Calculated properties

## (110) Sc₄AgZn surface (P4/mmm), thickness t = 6.9 Å
HSEsol results
remark: doubtful: it includes the strain energy of another functional's geometry
surface formation energy: 1.2 J m-2

## CuTa2O6 (P-1), (001) surface, 5.9 Å film
rMS-RPBEl results
remark: not the ground state; doubtful: it includes the strain energy of another functional's geometry
surface formation energy: 0.9 J m-2

## beta-CsBiS2 (P21/c), (001) surface, 7.2 Å film
hybrid DFT (HSE06) results
surface formation energy: 0.2 J m-2

## (10-11) ScAl₂Si₂ surface (P-3m1), thickness t = 9.3 Å
DFT (r2SCAN) results
surface formation energy: 0.9 J m-2

## (010) Sc₆Zn₅Sn surface (Cmmm), thickness t = 21.3 Å
mBEEF results
remark: doubtful: it includes the strain energy of another functional's geometry
surface formation energy: 1.4 J m-2

## (10-11) La₂CuAl₆Si₄ surface (R-3m), thickness t = 7.2 Å
PET-OMAD-S (machine-learned potential) results
surface formation energy: 1.1 J m-2

## (110) Pt₂Pd surface (I4/mmm), thickness t = 7.8 Å
r2SCAN+D3(BJ)-ATM results
surface formation energy: 2.2 J m-2

## (110) Mg₃Sc₄Al surface (P4/mmm), thickness t = 12.3 Å
DFT (r2SCAN) results
surface formation energy: 1.2 J m-2

## (11-20) Sc₂O surface (P-3m1), thickness t = 6.4 Å
PET-MAD-S 1.6 (machine-learned potential) results
surface formation energy: 1.2 J m-2

## (100) MgAg₂GeS₄ surface (I-4), thickness t = 14.1 Å
DFT (r2SCAN) results
surface formation energy: 0.6 J m-2

## (100) La₃Al₂Sn₂ surface (Immm), thickness t = 8.8 Å
DFT-PBEsol results
surface formation energy: 1.1 J m-2

## (110) RuNi₂Cu surface (P4/mmm), thickness t = 7.3 Å
MACE-MPA-0 (machine-learned potential) results
surface formation energy: 2.1 J m-2

## (110) In₂SeS surface (Pmn2₁), thickness t = 11.4 Å
r2SCAN+D4 results
surface formation energy: 0.5 J m-2

## (110) HfZr₂TiN₄ surface (P4mm), thickness t = 4.5 Å
hybrid DFT (HSE06) results
remark: doubtful: it includes the strain energy of another functional's geometry
surface formation energy: 1.5 J m-2

## Ni2SnSb (Pbcm), (010) surface, 10.2 Å film
r2SCAN+rVV10 results
remark: doubtful: it includes the strain energy of another functional's geometry
surface formation energy: 1.4 J m-2

## (111) Fr₂WBr₆ surface (Fm-3m), thickness t = 12.3 Å
PET-MAD-S 1.6 (machine-learned potential) results
surface formation energy: 0.1 J m-2

## (010) Ta₂Ni₂GeSi surface (Pmc2₁), thickness t = 7.1 Å
hybrid DFT (HSE06) results
remark: doubtful: it includes the strain energy of another functional's geometry
surface formation energy: 2.7 J m-2

## (100) NpCu₂Ge₂ surface (I4/mmm), thickness t = 6.0 Å
MACE-MPA-0 (machine-learned potential) results
surface formation energy: 1.3 J m-2

## Mn3Fe3Co (R3m), (11-20) surface, 3.6 Å film
MEAM (force field) results
remark: not the ground state
surface formation energy: 2.0 J m-2

## CaMgPt2Al (I-4m2), (100) surface, 10.2 Å film
DFT-PBEsol results
surface formation energy: 1.2 J m-2

## (10-10) Zr₃Ti₃GeSi₂ surface (P-62m), thickness t = 18.2 Å
PET-OMAD-S (machine-learned potential) results
surface formation energy: 2.2 J m-2

## (100) K2NiF4-type Ba₂ZrO₄ surface, thickness t = 6.3 Å
WC results
remark: doubtful: it includes the strain energy of another functional's geometry
surface formation energy: 1.1 J m-2

## (11-20) Pt₂NiAgAl₆ surface (P3m1), thickness t = 6.3 Å
PET-OMat-S (machine-learned potential) results
surface formation energy: 1.2 J m-2

## (10-10) GdPt₂In surface (P6₃/mmc), thickness t = 7.9 Å
MACE-MPA-0 (machine-learned potential) results
surface formation energy: 1.5 J m-2